First-principles data

Compound & System & Method & Remark & Result \\
\hline
Al(111)/CaTiO3(001) interface, coincidence cell 4 & - & r2SCAN+rVV10 & this method failed a lab check: work of separation & ideal work of separation 1.18 J/m² \\
Fm-3m BaF2(111) on F-43m InP(111)B, fit 2 & - & r2SCAN+rVV10 & - & ideal work of separation 0.397 J/m²; closest atomic contact across the interface 2.15 Å; potential step due to the interface dipole -0.348 eV \\
Cu2WS4/HfNI van der Waals heterostructure & - & r2SCAN+rVV10 & - & binding energy E_b 13.3 meV Å⁻²; separation between the two sheets 3.51 Å; interface dipole barrier 0.0631 eV \\
Pd on ZnS(110) & - & r2SCAN & - & interface energy E_int 0.736 J/m² \\
zinc blende GaBi & (1 1 0) face & r2SCAN+rVV10 & - & surface energy per unit area 0.5 J/m² \\
Ga0.4375In0.5625P/InP heterojunction grown on Ga0.4375In0.5625P(110) & - & HSE06 + SOC & - & conduction-band edge of InP above that of Ga0.4375In0.5625P -0.199 eV; valence-band edge of Ga0.4375In0.5625P above that of InP -0.227 eV; calculated band gap E_g of Ga0.4375In0.5625P 1.82 eV; calculated band gap E_g of InP 1.39 eV \\
Ca2Nb2O7(110)/Lu2WO6(001) interface & - & r2SCAN+rVV10 & - & ideal work of separation 1.44 J/m²; closest atomic contact across the interface 1.85 Å; potential step due to the interface dipole -0.202 eV \\
Ge0.46875Si0.53125/Si0.25Ge0.71875Sn0.03125 heterojunction grown on Ge(001) & - & HSE06 + SOC & - & conduction-band edge of Si0.25Ge0.71875Sn0.03125 above that of Ge0.46875Si0.53125 0.337 eV; valence-band edge of Ge0.46875Si0.53125 above that of Si0.25Ge0.71875Sn0.03125 -0.174 eV; calculated band gap E_g of Ge0.46875Si0.53125 0.646 eV; calculated band gap E_g of Si0.25Ge0.71875Sn0.03125 0.809 eV \\